{"compound": "GeO2", "space_group": "I4/m", "method": "r2SCAN, with faces that a learned potential relaxed and DFT didn't", "5 nm particle formation energy from slabs optimized with a machine learning potential rather than DFT [eV/atom]": -1.675}
{"compound": "Sr5Pt4Sb4Cl2", "space_group": "R-3m", "method": "r2SCAN+rVV10, with faces that a learned potential relaxed and DFT didn't", "5 nm particle formation energy from slabs optimized with a machine learning potential rather than DFT [eV/atom]": -1.283}